AgZn₂GaS₄ (Ama2) by r²SCAN -> calculated band gap 0.8 eV
NiAg₂CuSn₄ (C2/m) by SevenNet-l3i5 (machine-learned potential) (remark: without LO-TO splitting) -> highest phonon wavenumber at q = 0 (without LO–TO splitting) 184 cm-1
Ag₃Hg₂In₃Se₈ (P-4) by GGA-PBEsol -> ΔHf -0.3 eV per atom
SrAu₂GeO₄ (I222) by GW (G₀W₀@r2SCAN) -> photon energy at which the absorption coefficient reaches 10 μm⁻¹ 3.338 eV, R(589 nm) 17.75 %, real refractive index (589 nm) 2.456, extinction coefficient at 589 nm 0.000, real refractive index (193 nm) 1.987, extinction coefficient at 193 nm 0.890
Mg₃Nb₂S₈ (C2/m) by SevenNet-l3i5 (machine-learned potential) -> shear modulus (VRH average) 18.56 GPa, Hill-averaged Young's modulus 49.65 GPa, polycrystalline Poisson's ratio ν (Hill average) 0.338, polycrystalline P-wave velocity 5.115 km s⁻¹, polycrystalline shear wave velocity 2.532 km s⁻¹, Debye temperature (elastic) 298.7 K
GaSiO3 (P-31m), +1.5% shear strain between [1-100] and [0001] by HSE12 -> calculated band gap 5.9 eV
Fe₆GaCd (P4/mmm), using the Fe₆GaIn cell parameters by LDA (VWN) -> average DOS within approximately ±0.2 eV of the Fermi level 0.739 states/eV per atom, spin polarization P close to the Fermi level -51.37 %, largest atomic spin magnetic moment 2.531 μ_B
TaMo₇ (P4/mmm) by PET-MAD-S 1.6 (machine-learned potential) -> min. optical phonon freq. at Γ (imag. as negative) 115.4 cm-1
Cu₂SiS₄ (I-42m) by GGA-PBEsol -> ΔHf -0.4 eV per atom
RbNaAuBr4 (Pmmm) by MS-PBEl (remark: doubtful: it includes the strain energy of another functional's geometry) -> ΔHf -1.0 eV per atom
TiRu₃Al₅ (Imm2) by DFT-LDA -> average DOS within approximately ±0.2 eV of the Fermi level 0.444 states/eV per atom
La₂FeIr₄Sn₃ (P-4m2), using the La₂FeIr₄Ge₃ cell parameters by PET-OMat-S (machine-learned potential) -> bulk modulus 219 GPa
Cs₂PbCl₅Br (I4mm) by GGA-PBEsol (remark: doubtful) -> hole effective mass (harmonic mean over directions) 1.261 m_0
Mg2Zn3S2Te3 (R3m) by GGA-PBEsol -> hole effective mass (harmonic mean over directions) 0.278 m_0
Na4Cu2PSb (Amm2) by GGA-PBEsol -> min. optical phonon freq. at Γ (imag. as negative) 80.49 cm-1
Pb₅STe₄ (R-3m), biaxially strained by +0.75% in the (11-20) plane by r²SCAN -> average volume per atom 33 Å^3/atom
Ge₂Si (P6₃/mmc), using the Ni₂Si cell parameters by WC -> average DOS within approximately ±0.2 eV of the Fermi level 0.365 states/eV per atom
Co₂CuIn₂ (I4/mmm) by GGA-PBEsol -> calculated band gap 0.0 eV
Pb2Sn2S3Te (Pmm2), -1.2% uniaxial strain along [100] by r²SCAN -> maximum distance from Sn to its first-shell neighbors 3.316 Å, average lateral strain 0.453 %
La₂BiTe (Cmme) by GGA-PBEsol -> average volume per atom 34 Å^3/atom
La₄AgZn₂Al (C2/m), R-3m-ordered by GGA-PBEsol -> average DOS within approximately ±0.4 eV of the Fermi level 0.925 states/eV per atom
ZnTeSe₄ (P2/c) by GGA-PBEsol -> ΔHf -0.1 eV per atom
ZrNi₅ (C2/m) by PET-OMat-S (machine-learned potential) -> average volume per atom 12 Å^3/atom
C4Br2F6Te (C2/c), at 1.5 GPa by CAM-B3LYP+SOC -> calculated minimum direct band gap 6.233 eV